According to r²SCAN+rVV10//rev-vdW-DF2, cyclo[C(CH₂)CCHCHCH](ads) → cyclo[C(CH₂)CCCHCH](ads) + H(ads) on Al-terminated ZrAl₃(110) (D0_23 structure) (remark: not checked against measurements) has a reaction energy (each species adsorbed separately) of -0.24 eV.
At the rev-vdW-DF2 level, the reaction PH3* → PH2* + H* on Co/Si-terminated CoSi2(110) (remark: not checked against measurements) shows a reaction energy (each species adsorbed separately) of -0.06 eV.
At the rev-vdW-DF2//r²SCAN+rVV10 level, the reaction O-H* + O-WCl5* → (O)2WCl4* + HCl (later ligand exchange; following O-H* + WCl6 → O-WCl5* + HCl; the grafted W is bonded to one O of the surface) on amorphous SiO2 with 4.1 OH per nm² (1.45 nm² cell) (remark: not checked against measurements; may be largely strain; one patch of a glass that a learned potential made) shows a reaction energy (to the separated products) of 0.72 eV, a reaction energy (to the adsorbed products, before desorption) of 0.49 eV and a desorption energy of the gaseous product of 0.24 eV.
According to RPBE//rev-vdW-DF2, the surface reaction PtF₆(ads) + Si(CH₃)₃(ads) → PtF₅(ads) + SiF(CH₃)₃(ads) on Pt(111) (remark: this method puts whole depositions too far uphill) has a reaction energy (each species adsorbed separately) of -1.38 eV.
At the r²SCAN+rVV10 level, the reaction C2H5* + H* → C2H6(g) (recombinative desorption) at two neighbouring top atoms (N-C2H5 and N-H) on H-passivated InN(0001̄), except at the reaction site (H adatoms at 0.75 per surface atom, 1.30 nm² cell) (remark: not checked against measurements; its electronic state is in doubt) shows a reaction energy (to the adsorbed products, before desorption) of 3.51 eV and a desorption energy of the gaseous product of 0.27 eV.
According to r²SCAN+rVV10//rev-vdW-DF2, the reaction HI* → H* + I* on Ru(0001) precovered with 1.3 dmbd per nm² (1.59 nm² cell, dmbd: 2,3-dimethylbutadiene) (remark: not checked against measurements) has a reaction energy (each species adsorbed separately) of -2.53 eV.
According to optB88-vdW//rev-vdW-DF2, the splitting of surface-bound SiCl₂CH₃ into surface-bound CH₃ and SiCl₂ on the Si-terminated (210) face of HfSi (b shortest, a longest) (remark: not checked against measurements) has a reaction energy (each species adsorbed separately) of 0.94 eV.
According to HSE06-D3(BJ)//r²SCAN+rVV10, the reaction Br* + H* → HBr(g) (recombinative desorption) at two top atoms that face each other across a trough (Si-Br and Si-H) on H/Si(110) surface, H-covered everywhere but the reaction site (surface cell area 1.25 nm²) (remark: not checked against measurements) has a reaction energy (to the separated products) of 3.24 eV, a reaction energy (to the adsorbed products, before desorption) of 2.89 eV and a desorption energy of the gaseous product of 0.35 eV.
At the RPBE//r²SCAN+rVV10 level, the reaction O-H* + O-MoCl4* → (O)2MoCl3* + HCl (later ligand exchange; following O-H* + MoCl5 → O-MoCl4* + HCl; the grafted Mo is bonded to one O of the surface) on hydroxylated α-Al₂O₃(0001) with 15.3 bridging OH/nm² (surface cell area 1.37 nm²) (remark: not checked against measurements) shows a reaction energy (to the separated products, at the best site found) of 0.36 eV.
According to RPBE//rev-vdW-DF2, the reaction SiClF2* → SiClF* + F* on Si-terminated ZrSi2(021) (axes c < a < b) (remark: not checked against measurements) has a reaction energy (each species adsorbed separately) of -0.09 eV.
According to rev-vdW-DF2 on r²SCAN+rVV10 geometries, the reaction Si-CH3 + HBr → Si-Br + CH4 of one molecule with one Si-CH3 bond in porous OSG (SiCOH) network of composition Si₂₇C₁₈O₄₅H₅₄ with three Si atoms for every two methyl groups (attack on Si bonded to 3 O and 1 C, cleaving one typical 1.84 Å bond to C that carries 3 H and 1 Si, at 110°, 111° and 112° to that bond) (remark: the same calculation in r2SCAN+rVV10 missed its lab check on reaction energies; the glass is a bond-switching model) has a reaction energy (from the free gas and the empty glass, with the by-product removed to the gas, negative if favourable) of -0.95 eV.
At the rev-vdW-DF2//r²SCAN+rVV10 level, the etch step (*Ge)GeH3 → *GeH + GeH2(g) (GeH2 leaving; once the site has reacted with 2 H2) on H-terminated Ge(110) (one H per surface Ge atom) (1.36 nm² supercell) (remark: r2SCAN+rVV10 missed its lab check on desorption; may include the relief of strain in an etched pit) shows a reaction energy (to the separated products) of 1.40 eV.